Calculated properties

When a Ru-for-Nb substitution in fergusonite NbLaO4 in C2/c (1 out of 4) is calculated with LDA, the net spin moment of the cell is 1 μB and the largest spin moment on one atom is 0.592 μB.
We ran PBEsol on a Zn-for-Ni substitution (next to 11 Ni and 1 Si) in Ni8Si in I4/mmm (1 out of 24) (remark: doubtful) and found that its net spin moment of the cell is 4.244 μB.
When a neutral O-site vacancy (5-fold site) in ZnNiLa2O6 in C2/m (40-atom simulation cell) is calculated with PBEsol (remark: doubtful), the net spin moment of the cell is 0.216 μB and the largest spin moment on one atom is 0.192 μB.
We ran PBEsol on a neutral Cl vacancy in RbCdIrCl6 in P312 (27-atom cell) and found that its net spin moment of the cell is 1 μB and its largest spin moment on one atom is 0.556 μB.
We ran BEEF-vdW on a Ni-for-Cr substitution in HCrO2 in Pc (1 out of 12) (remark: doubtful: the moment doesn't fit the electron count, so bands are partly filled on this k-mesh) and found that its net spin moment of the cell is 0.861 μB and its largest spin moment on one atom is 2.790 μB.
We ran PBEsol on a neutral Rb-site vacancy in ordered Rb0.5Na2.5As in Immm (32-atom simulation cell) (remark: doubtful: the moment doesn't fit the electron count, so bands are partly filled on this k-mesh) and found that its net spin moment of the cell is 0.507 μB and its largest spin moment on one atom is 0.036 μB.
We ran PBEsol on neutral interstitial B in InNiCoSb in Pmma (32-atom simulation cell) (remark: doubtful) and found that its net spin moment of the cell is 3.135 μB.
When an As-for-S substitution in LaSAt in R-3m (1 out of 8) is calculated with optB88-vdW, the net spin moment of the cell is 1 μB and the largest spin moment on one atom is 0.258 μB.
When a Sb-for-Ge substitution in ordered Mg1.5Zn0.5GeO4 in R-3m (1 out of 4) is calculated with mBJ, the net spin moment of the cell is 1 μB and the largest spin moment on one atom is 0.218 μB.
We ran MS0 on an In-for-Zr substitution in K2NiF4-type ZrBa2O4 (1 out of 5) and found that its net spin moment of the cell is 1 μB and its largest spin moment on one atom is 0.199 μB.
When Mg substituting for Ti in TiIrCoSi in F-43m (25% Mg) is calculated with LDA (remark: not the ground state; doubtful: the moment doesn't fit the electron count, so bands are partly filled on this k-mesh), the net spin moment of the cell is 5.782 μB and the largest spin moment on one atom is 1.118 μB.
We ran DD-r2SCANH on a neutral Zn-site vacancy (site 2 of 2) in ordered Mg0.375Cd0.375Zn0.25S in P-4 (32-atom simulation cell) and found that its net spin moment of the cell is 2 μB and its largest spin moment on one atom is 0.321 μB.
When O substituting for F in Rb2OsF2Br4 in C2/m (1 in 8) is calculated with Hartree-Fock, the net spin moment of the cell is 7 μB and the largest spin moment on one atom is 1.391 μB.
When a neutral Cs interstitial in Cs2SeCl6 in Fm-3m (36-atom cell) is calculated with vdW-DF2 (remark: doubtful), the net spin moment of the cell is 0.000 μB and the largest spin moment on one atom is 0.000 μB.
We ran PBEsol on As substituting for Se in SrLaAgSSe2 in Cmcm (1 in 12) (remark: doubtful) and found that its net spin moment of the cell is 0.333 μB and its largest spin moment on one atom is 0.108 μB.
When a neutral I vacancy (site 2 of 2) in NbCl2I2 in Immm (40-atom cell) is calculated with r2SCAN+D3(BJ), the net spin moment of the cell is 1 μB and the largest spin moment on one atom is 0.162 μB.
When Se substituting for I (site 3 of 4) in I in C2 (1 in 24) is calculated with LDA, the net spin moment of the cell is 1 μB and the largest spin moment on one atom is 0.437 μB.
We ran r2SCAN+rVV10 on a Sc-for-Cu substitution in CuBC4N4 in P-43m (1 out of 4) and found that its net spin moment of the cell is 2 μB and its largest spin moment on one atom is 0.538 μB.
When a Mn-for-Zn substitution in ordered Cd0.5Hg0.25Zn0.25Te in P-42m (1 out of 4) is calculated with r2SCAN, the net spin moment of the cell is 5 μB and the largest spin moment on one atom is 4.508 μB.
When Mo substituting for Mg in MgTa2O6 in P42/mnm (1 in 4) is calculated with r2SCAN+rVV10, the net spin moment of the cell is 2 μB.
We ran vdW-DF on Cr substituting for Mn in PdBi2MnO6 in R3 (1 in 4) (remark: not the ground state; doubtful: the moment doesn't fit the electron count, so bands are partly filled on this k-mesh) and found that its net spin moment of the cell is 10.26 μB and its largest spin moment on one atom is 2.866 μB.
When Si substituting for Al (site 4 of 4) in Ga4Al4P7As in R3m (1 in 12) is calculated with PBEsol (remark: doubtful), the net spin moment of the cell is 0.263 μB and the largest spin moment on one atom is 0.027 μB.
We ran HSE06 on neutral Mn on the Li site in MnCu3LiSe4 in P-43m (36-atom simulation cell) and found that its net spin moment of the cell is 18 μB and its largest spin moment on one atom is 4.357 μB.
When a Ge-for-Bi substitution (site 3 of 4) in Ta2Bi4O11 in P-1 (1 out of 8) is calculated with r2SCAN, the net spin moment of the cell is 1 μB and the largest spin moment on one atom is 0.191 μB.